Computed values

Calculations on a beryllium–oxygen divacancy (VBe–VO) in wurtzite beryllium oxide (P6_3mc) (charge 0, atom: Be with 3 O at 1.54 to 1.56 Å, 2.0 Å from the defect) with r2SCAN ΔSCF (remark: such values missed their lab check, which had only other elements) yield a core-level Be 1s binding-energy shift (relative to the perfect crystal) of 0.89 eV, an initial-state part of the Be 1s shift (relative to the perfect crystal) of 0.65 eV and a final-state (screening) part of the Be 1s shift (relative to the perfect crystal) of 0.24 eV.